We ran r2SCAN on the (10-11) ZrTiInN surface [P-3m1] (a half-occupied layer of N termination above In) and found that its direction-averaged surface stress (tensile positive) is 1.2 N/m.

When the (1 0 0) FeNi<sub>2</sub> surface [C2/m] (FeNi termination above 2 Ni) is calculated with r2SCAN, the direction-averaged surface stress (tensile positive) is 1.2 N/m.

We ran r2SCAN+U on the (1 0 0) VP<sub>2</sub>O<sub>7</sub> surface [P2<sub>1</sub>] (O termination above O) and found that its direction-averaged surface stress (tensile positive) is -0.5 N/m.

When the (011) surface of NiPdSi2 [P21/m] (ending in 2 Si over NiPd) is calculated with r2SCAN, the direction-averaged surface stress (tensile positive) is -0.4 N/m.

When the (110) surface of HoMgSn [I4/mmm] (ending in half a plane of Mg over HoSn) is calculated with r2SCAN, the direction-averaged surface stress (tensile positive) is 0.6 N/m.

When the (0 1 0) SiSeS surface [Ima2] (Se termination above S) is calculated with r2SCAN+rVV10, the direction-averaged surface stress (tensile positive) is 0.0 N/m.

When the (10-10) Y<sub>7</sub>Rh<sub>3</sub> surface [P6<sub>3</sub>mc] (Y termination above 2 Y) is calculated with r2SCAN, the direction-averaged surface stress (tensile positive) is 0.4 N/m.

When the (0 1 0) Ba<sub>2</sub>Cd<sub>2</sub>Sb<sub>3</sub> surface [C2/m] (Ba<sub>2</sub>Cd<sub>2</sub>Sb<sub>3</sub> termination above Ba<sub>2</sub>Cd<sub>2</sub>Sb<sub>3</sub>) is calculated with r2SCAN+rVV10, the direction-averaged surface stress (tensile positive) is 0.3 N/m.